DFT results

| Compound | Space group | System | Method | Result |
|---|---|---|---|---|
| monoclinic Sn$_{2}$GeSiO$_{8}$ | C2, No. 5 | neutral silicon antisite on the tin site ($\mathrm{Si_{Sn}}$), 24-atom supercell | mBJ | computed largest E$_{g}$ near the Fermi energy 5.218 eV; computed energy of the lowest unoccupied state relative to the highest occupied state 5.218 eV |
| triclinic TeSe$_{5}$ | P1, No. 1 | substitutional bismuth on the selenium site ($\mathrm{Bi_{Se}}$) (site 1 of 5), 1 of 25 replaced | DFT-PBE | substitution energy 0.11 eV |